DFT results

Within r2SCAN+rVV10 with HSE06 band edges, trigonal GeO2(10-11) grown on sillenite-type Bi12GeO20(100) is found to have a valence band offset ΔEv (positive if lower in Bi12GeO20) of -1.81 eV.

Within r2SCAN+rVV10, Pm-3m TmTl(110) on Pna21 ZnGeN2(010) (remark: this method failed a lab check: work of separation) is found to have a W_sep of 2.25 J/m².

Within r2SCAN with HSE06 band edges, ErSi on top of ZnTe(110) (remark: this method failed a lab check: a barrier's change between two contacts on one III–V crystal; this method failed a lab check: a barrier's change between two nitrides or other such compounds on Si or Ge; 4f levels left out) is found to have an n-SBH of 0.83 eV and a p-SBH of 1.12 eV.

tetragonal CrO2(100) deposited on monoclinic SrBi2O4(100) was studied in r2SCAN+rVV10, where its minimum interfacial distance equals 2.91 angstrom and its interface dipole potential equals 1.37 eV.

Within r2SCAN+rVV10, cubic SrHg(111) deposited on rhombohedral InSe(0001) is found to have a minimum interfacial distance of 3.00 angstrom and an interface dipole potential of -2.21 eV.

the interface of In0.125Al0.3125Ga0.5625N with InxAl1−xN (x = 0.1875) on a (10−10) GaN substrate was studied in HSE06+SOC, where its conduction band offset ΔEc (positive if lower in In0.125Al0.3125Ga0.5625N) equals 0.216 eV, its computed band gap of In0.125Al0.3125Ga0.5625N equals 3.237 eV and its computed band gap of In0.1875Al0.8125N equals 3.589 eV.

Within r2SCAN+rVV10 with HSE06 band edges, a hexagonal Ru(10-11) contact on zircon-type ZrSiO4(110) (remark: this method failed a lab check: a barrier's change between two metals on one substrate) is found to have an n-SBH of 2.12 eV and a p-SBH of 4.37 eV.

WIr on top of AlGaAs2(110) was studied in r²SCAN, where its interfacial energy equals 1.17 J/m².

Within r2SCAN+rVV10 with HSE06 band edges, a cubic Ir(100) contact on half-Heusler NbFeSb(100) (remark: this method failed a lab check: a barrier's change between two metals on one substrate) is found to have an n-SBH of 0.56 eV and a p-SBH of 0.69 eV.

the interface of Cd0.25Mg0.75S0.875Se0.125 with Ge on a (110) Ge substrate was studied in HSE06+SOC (remark: this method failed a lab check: barrier for electrons), where its conduction band offset ΔEc (positive if lower in Cd0.25Mg0.75S0.875Se0.125) equals -0.246 eV.

Within r2SCAN+rVV10, α-GaGeTe(0001) deposited on anosovite-type Ta3N5(001) is found to have a W_sep of 0.45 J/m², a minimum interfacial distance of 3.12 angstrom and an interface dipole potential of -0.51 eV.

Within HSE06+SOC, Hg0.0625Zn0.9375Se0.1875Te0.8125/In0.375Al0.625P0.125Sb0.875 on InAs(110) is found to have a valence band offset ΔEv (positive if lower in In0.375Al0.625P0.125Sb0.875) of -0.638 eV, a computed band gap of Hg0.0625Zn0.9375Se0.1875Te0.8125 of 1.615 eV and a computed band gap of In0.375Al0.625P0.125Sb0.875 of 1.103 eV.

the 1L PtSe2/PdBi2 interface was studied in r2SCAN+rVV10 with HSE06 band edges (remark: this method failed a lab check: a barrier's change between two contacts, against spectra), where its n-SBH equals 0.569 eV and its p-SBH equals 1.172 eV.

Within HSE06+SOC, GaAs0.25Sb0.75/In0.5625Ga0.4375As0.8125Sb0.1875 on InP(001) is found to have a conduction band offset ΔEc (positive if lower in GaAs0.25Sb0.75) of -0.596 eV, a valence band offset ΔEv (positive if lower in In0.5625Ga0.4375As0.8125Sb0.1875) of 0.370 eV, a computed band gap of GaAs0.25Sb0.75 of 0.634 eV and a computed band gap of In0.5625Ga0.4375As0.8125Sb0.1875 of 0.407 eV.

oP10-CrB4(100) deposited on cubic VH2(110) was studied in r2SCAN+rVV10, where its W_sep equals 3.80 J/m², its minimum interfacial distance equals 1.53 angstrom and its contact potential difference Φ(CrB4) − Φ(VH2) equals 1.59 eV.

CuAlO2(01−12) (delafossite type) covered by Os(0001) was studied in r2SCAN+rVV10, where its interfacial separation equals 2.03 angstrom.